Computed values

reaction Ir(CH2CHCH2)(CH2CCH2)* → Ir(CH2CHCH2)* + CH2CCH2* on Si-terminated IrSi(011) (axes b < a < c) precovered with 15.3 Si per nm², cell cross-section 1.57 nm^2 by rev-vdW-DF2 (remark: the saddle has no imaginary mode on a rigid slab; the surface itself rearranges; the layer is metastable; the saddle is mainly another motion than the bond's breaking) -> stretched Ir-C bond length in the TS geometry (bond breaking) 4.68 angstrom, q_Bader(ads) at the TS -3.89 e, zero-point energy contribution to the forward activation barrier -0.02 eV